Calculated properties

Task: estimate the optB88-vdW result for CuNiAl4Ru4 in P4/m (remark: doubtful: it includes the strain energy of another functional's geometry).
Answer: energy of mixing from CuAl2Ru2 and NiAl2Ru2 in the P4/m structure 0.614 meV/atom